First-principles data

An In atom (bonded to 5 O; 3.74 Å from the defect) (the lower in coupling of 2 such) at an O vacancy holding two H (charge 0; as two H on metals; the missing O was bonded to 2 In and 1 Ga; nearest metals Ga at 1.9 Å, In at 2.0 Å, In at 2.1 Å, In at 3.4 Å and In at 3.8 Å) in amorphous In-Ga oxide (In:Ga = 2:1) was studied in LAK on r²SCAN geometries (remark: such values missed their lab check, which had only other elements; a learned potential made the glass; the structure isn't a minimum in HSE06; includes a lasting rearrangement of the glass), where its quadrupole coupling C_Q of ¹¹⁵In equals -359 MHz. An In atom (bonded to 5 O; 2.50 Å from the defect) at interstitial H (charge -1; as a hydroxyl; nearest metals In at 2.4 Å, Zn at 2.4 Å, In at 2.5 Å, Ga at 2.6 Å and In at 3.1 Å) in amorphous indium gallium zinc oxide with an atomic ratio of In:Ga:Zn = 3:2:1 was studied in r²SCAN (remark: such values missed their lab check, which had only other elements; a learned potential made the glass; metals trap two of the electrons, and in HSE06 such forms are almost never as stable as charge +1), where its quadrupole coupling C_Q of ¹¹⁵In equals 97 MHz and its field-gradient asymmetry η equals 0.69. Within HSE06 on r²SCAN geometries, an In atom (bonded to 5 O at 2.12 to 2.23 Å) in a-In-Zn-O (cation ratio In:Zn = 2:1) (melt-quench model no. 6, without defects) (remark: such values missed their lab check, which had only other elements; a learned potential made the glass) is found to have a quadrupole coupling C_Q of ¹¹⁵In of 124 MHz. An In atom (bonded to 6 O; 3.83 Å from the defect) (the lower in coupling of 2 such) at an O vacancy holding one H (charge +1; as H on metal; the missing O was bonded to 2 In and 1 Zn; nearest metals Zn at 1.9 Å, In at 2.2 Å, In at 2.6 Å, Zn at 2.7 Å and In at 3.3 Å) in a-In-Zn-O (cation ratio In:Zn = 5:1) was studied in HSE06 on r²SCAN geometries (remark: such values missed their lab check, which had only other elements; a learned potential made the glass; includes a lasting rearrangement of the glass; the sign means little, as η is near 1), where its quadrupole coupling C_Q of ¹¹⁵In equals 127 MHz.